First-principles data

[a mean-field microkinetic model on r2SCAN+rVV10//rev-vdW-DF2 (worse than guessing on published processes)] plasma-free (thermal) ALD of Mo on Mo(110) (dosing order: CpMo(NO)(CO)2, O2, H2), doses: 10 Pa for 2 s then 100 Pa for 10 s then 100 Pa for 10 s, with 5 s purges (remark: this model missed its lab check; the model has no sink for the precursor's carbon, so any that stays limits growth; saturation is unsure, as dense layers rebuild the surface; self-limited growth, with solid MoO2 favoured; not yet steady): net growth per cycle (GPC) of Mo at 300 °C = 0.15 atoms/nm²